{"compound": "amorphous In-Ga-O with In:Ga = 1:5", "system": "O atom (bonded to 4 Ga; to 3 Ga without the defect; 2.81 Å from the defect) at an O vacancy holding one H (charge +1; as H on metal; the missing O was bonded to 1 In and 2 Ga; nearest metals Ga at 1.7 Å, Ga at 1.8 Å, In at 2.6 Å, Ga at 3.3 Å and In at 3.7 Å)", "method": "r2SCAN", "remark": "such values missed their lab check; a learned potential made the glass", "quadrupole coupling C_Q of ¹⁷O [MHz]": -1.95, "field-gradient asymmetry η": 0.22}
{"compound": "amorphous Ga-Zn oxide (Ga:Zn = 5:1)", "system": "O atom (of a hydroxyl; neighbours Ga at 1.88 Å (which has 4 O), Ga at 1.91 Å (5 O); H at 0.997 Å; 1.0 Å from the defect) at interstitial H (charge +1; as a hydroxyl; nearest metals Ga at 2.5 Å, Ga at 2.6 Å, Ga at 2.6 Å, Ga at 2.7 Å and Ga at 3.3 Å)", "method": "LAK on r2SCAN geometries", "remark": "such values missed their lab check; a learned potential made the glass; includes a lasting rearrangement of the glass", "quadrupole coupling C_Q of ¹⁷O [MHz]": 6.29, "field-gradient asymmetry η": 0.53}
{"compound": "amorphous In-Ga-Zn-O (In:Ga:Zn = 2:3:1)", "system": "O atom (bonded to 2 In and 2 Ga; to 1 In and 2 Ga without the defect; 2.94 Å from the defect) at an O vacancy holding one H (charge +1; as H on metal; the missing O was bonded to 1 In, 2 Ga and 1 Zn; nearest metals Ga at 1.8 Å, Zn at 2.2 Å, In at 2.4 Å, Ga at 3.1 Å and Zn at 3.5 Å)", "method": "HSE06 on r2SCAN geometries", "remark": "such values missed their lab check; a learned potential made the glass; includes a lasting rearrangement of the glass", "quadrupole coupling C_Q of ¹⁷O [MHz]": 2.81}
{"compound": "amorphous In-Ga-Zn-O (In:Ga:Zn = 1:4:1)", "system": "O atom (bonded to 2 In, 1 Ga and 1 Zn; 3.89 Å from the defect) at an O vacancy holding one H (charge -1; as H on metal; the missing O was bonded to 3 Ga and 1 Zn; nearest metals Ga at 1.5 Å, Ga at 1.8 Å, Zn at 2.2 Å, Ga at 2.4 Å and Zn at 3.4 Å)", "method": "r2SCAN", "remark": "such values missed their lab check; a learned potential made the glass; it may ionize in a larger cell; metals trap two of the electrons, and in HSE06 such forms are almost never as stable as charge +1", "quadrupole coupling C_Q of ¹⁷O [MHz]": 3.58, "field-gradient asymmetry η": 0.86}